According to HSE06, monoclinic Y₄SiAsS₂ (space group P2/m) (remark: doubtful) has a density of states within about 0.4 eV of the Fermi energy of 0.185 states/eV per atom.

According to HSE06, a Ti dopant on a Ta site in orthorhombic TaCoSi (space group Pnma) (1 in every 8 substituted) has a density of states within about 0.4 eV of the Fermi energy of 0.242 states/eV per atom.

According to OFR2, a Zr dopant on a Co site in cubic Fe₂CoGe (space group F4̄3m) (1 in every 8 substituted) has a density of states within about 0.4 eV of the Fermi energy of 0.562 states/eV per atom, a spin polarisation of the electronic states near the Fermi level of -10.67 % and a largest local magnetic moment (spin contribution) of 2.734 μ_B.

At the HSE06 level, monoclinic CaCu₁₂ (space group C2/m) shows a density of states within about 0.4 eV of the Fermi energy of 0.237 states/eV per atom.

At the HSE06 level, a neutral vacancy on the Ge sublattice (6-fold site) in hexagonal Ni₆HfGe₄ (space group P6̄m2) (supercell size: 33 atoms) shows a density of states within about 0.4 eV of the Fermi energy of 0.382 states/eV per atom.

At the HISS level, MoReS3Se (space group Pmm2) shows a density of states within about 0.4 eV of the Fermi energy of 0.363 states/eV per atom.

At the HSE06 level, IrPt3Si4 (space group Pm) shows a density of states within about 0.4 eV of the Fermi energy of 0.174 states/eV per atom.

At the r2SCAN level, orthorhombic Ta₁₁Nb (space group Cmmm) shows a density of states within about 0.4 eV of the Fermi energy of 1.268 states/eV per atom.

At the SCAN level, tetragonal Rh₆CoNiAl₈ (space group I4/mmm) shows a density of states within about 0.4 eV of the Fermi energy of 0.349 states/eV per atom.

According to LDA, a neutral interstitial H atom in monoclinic Hf₃NbV₈ (space group Cm) (supercell size: 36 atoms) (remark: doubtful: the cells may differ in a second way, such as a distortion that only some of them made, so their differences needn't come from the stated change) has a density of states within about 0.4 eV of the Fermi energy of 1.513 states/eV per atom.

At the r2SCAN-L level, triclinic CdBiSb (space group P1) shows a density of states within about 0.4 eV of the Fermi energy of 0.392 states/eV per atom.

According to rMS-RPBEl, an Ag dopant on an Ir site in A15 Cr₃Ir (1 in every 8 substituted) has a density of states within about 0.4 eV of the Fermi energy of 1.295 states/eV per atom.

According to MS0, a neutral Cr vacancy in CrCo5As (space group P4/mmm) (28-atom cell) (remark: doubtful: the cells may be in different spin or electronic states, so their differences needn't come from the stated change) has a density of states within about 0.4 eV of the Fermi energy of 0.736 states/eV per atom, a spin polarisation of the electronic states near the Fermi level of -11.97 %, a net μ_spin per cell of 22.11 μ_B and a largest local magnetic moment (spin contribution) of 1.434 μ_B.

According to optB88-vdW, Hf4S3Se4Te (space group P3m1) has a density of states within about 0.4 eV of the Fermi energy of 0.192 states/eV per atom.

At the r2SCAN-L level, trigonal PdAg₅Sn₂ (space group P3m1) shows a density of states within about 0.4 eV of the Fermi energy of 0.332 states/eV per atom.

At the PBEsol level, tetragonal MgPtIn₄ (space group I4/mcm) shows a density of states within about 0.4 eV of the Fermi energy of 0.382 states/eV per atom.

According to r2SCAN, monoclinic Hf₃CuZn₈ (space group Cm) has a density of states within about 0.4 eV of the Fermi energy of 0.570 states/eV per atom.

According to PBEsol, a Sr dopant on a Ca site in hexagonal CaNi₃Al₂ (space group P6/mmm) (1 in every 6 substituted) has a density of states within about 0.4 eV of the Fermi energy of 0.455 states/eV per atom.

According to WC, tetragonal LaZnAl₂Si (space group I4mm) has a density of states within about 0.4 eV of the Fermi energy of 0.451 states/eV per atom.

According to WC, tetragonal Ru₂Al₃ (space group I4/mmm) has a density of states within about 0.4 eV of the Fermi energy of 0.351 states/eV per atom.

According to HSE12s, cubic AuNiBi (space group F4̄3m) has a density of states within about 0.4 eV of the Fermi energy of 0.345 states/eV per atom.

According to r2SCAN, tetragonal BaMnRhP₂ (space group I4̄m2) has a density of states within about 0.4 eV of the Fermi energy of 0.551 states/eV per atom.

According to LDA, a Ga dopant on a B site in hexagonal Ti₂TaB₆ (space group P6/mmm) (1 in every 18 substituted) has a density of states within about 0.4 eV of the Fermi energy of 0.239 states/eV per atom.

At the vdW-DF3-opt2 level, tetragonal BaPd₄Bi₂ (space group P4₂/mnm) shows a density of states within about 0.4 eV of the Fermi energy of 0.568 states/eV per atom.